ferroelectric o-phase (Pca21) HfO2 (001) layer between two grounded Ti-terminated TiN (111) contacts, 8 cation planes thick, rock-salt TiN strained to fit the film, abrupt single-domain model, polarization counted from cubic fluorite, with 1/2 O removed and 1/2 N added for each outermost cation at its top interface, polarized away from the top interface
functional: r2SCAN+rVV10
remark: not checked against measurements; includes any change in the interface's reconstruction
energy change from the stoichiometric interface (relative to O2 and N2 at 0 K, uncorrected): 1.92 eV per O replaced

Pca2_1 Hf0.5Zr0.5O2(111) ferroelectric capacitor with Rh(111) electrodes under short-circuit boundary conditions, 6 cation planes thick, ordered alloy, fcc Rh strained to fit the film, abrupt single-domain model, polarization counted from cubic fluorite, with 1/2 O removed and 1/2 F added for each outermost cation at its top interface, polarized away from the top interface
functional: PBEsol on r2SCAN+rVV10 geometries
remark: not checked against measurements; includes any change in the interface's reconstruction
energy change from the stoichiometric interface (relative to O2 and F2 at 0 K, uncorrected): -0.28 eV per O replaced